DFT results

PBE gives a neutral O interstitial in ScGaN2 (Cm) (under +1% of biaxial strain in the (11-20) plane, 32-atom cell) a computed maximum bandgap in the neighbourhood of the Fermi energy of 1.850 eV and a computed HOMO-LUMO gap of 1.850 eV. r2SCAN gives Ga replacing Sn (site 4 of 4) in Ge3 Si1 Sn4 (P3m1, #156) (1 in 16) a length of lattice vector a of 4.277 Å, a unit-cell edge length c of 14.07 Å, an average distance from the impurity site to the 4 nearest atoms of 2.487 Å and an atomic volume change ΔΩ/Ω$_{0}$ of -1.671 %. PBE gives the (110) surface of NiAu (P4/mmm) (8.3 Å film) a computed E$_{g}$ of 0.00 eV. PBE predicts that a 2D sheet of Ge2 S1 Se2 Te1 has a WF of 5.29 eV. PBE predicts that silica(010) surface (Pna2$_{1}$, #33) (10.7 Å film) has an average nearest-neighbor distance of 1.602 Å, a film thickness measured between the outermost atomic centers of 9.806 Å and a minimum atomic pair distance r$_{min}$ of 1.527 Å. PW91 gives the (10-10) surface of Sn3SeTe2 (P-3m1) (15.1 Å film) an IP of 4.22 eV. r2SCAN gives TaNbP2 (Pmm2) a heat of formation of -1.06 eV/atom. PBE predicts that Li1 Na1 O6 Ta2 (R3, #146) has an electron effective mass m* of 0.91 m_e. r2SCAN+D3(BJ) predicts that Mg3 Se2 Te1 (Cmc2$_{1}$, #36) has a heat of formation of -1.32 eV/atom. HSEsol gives CsRbK2Se6 (Cm) (remark: doubtful: it includes the strain energy of another functional's geometry) an alloy formation enthalpy from the P1 parent compounds RbKSe$_{3}$ and CsKSe$_{3}$ of -6.792 meV per atom. PBEsol predicts that Al5 As8 Ga1 In2 (I$\bar{4}$m2, #119) has a volume per atom of 24.0 Å^3/atom. PBEsol predicts that the (111) surface of Mg2OsH6 (Fm-3m) (3.8 Å film) has a film thickness measured between the outermost atomic centers of 2.239 Å and a minimum atomic pair distance r$_{min}$ of 1.705 Å.